First-principles data

amorphous Ga2O3, Ga atom (neighbours O at 1.83, 1.83, 1.88 and 1.90 Å; nearest metal Ga at 2.99 Å; 2.45 Å from the defect) at interstitial H (charge 0; as unbonded H; nearest metals Ga at 2.4 Å, Ga at 2.4 Å, Ga at 2.5 Å, Ga at 2.7 Å and Ga at 3.0 Å) / r²SCAN (remark: a learned potential made the glass; this method's Ga and In couplings were 30 to 70% too small in two measured radicals; the isotropic part lacks core polarization; this form is never the stable one in HSE06) / ⁶⁹Ga isotropic hyperfine coupling constant -50.2 MHz / smallest-magnitude ⁶⁹Ga A-tensor principal value -49.3 MHz / ⁶⁹Ga hyperfine tensor eigenvalue of second-largest magnitude -50.5 MHz / largest-magnitude ⁶⁹Ga A-tensor principal component -50.7 MHz
underdense amorphous InGaZnO$_{4}$ of density 5.24 g/cm³, Ga atom (neighbours O at 1.85, 1.86 and 1.87 Å; nearest metal Ga at 2.95 Å; 1.8 Å from the defect) with the most spin in its sphere at an O vacancy (charge +1; the missing O was bonded to 1 Ga and 3 Zn; nearest metals Ga at 1.8 Å, Zn at 2.5 Å, Zn at 2.5 Å, Zn at 2.7 Å and Zn at 3.7 Å) / HSE06 on r2SCAN geometries (remark: not checked against measurements; a learned potential made the glass; this method's Ga and In couplings were 30 to 70% too small in two measured radicals; the isotropic part lacks core polarization; this form is never the stable one in HSE06) / ⁶⁹Ga isotropic hyperfine coupling constant 2659 MHz / smallest-magnitude ⁶⁹Ga A-tensor principal value 2579 MHz / ⁶⁹Ga hyperfine tensor eigenvalue of second-largest magnitude 2581 MHz / largest-magnitude ⁶⁹Ga A-tensor principal component 2818 MHz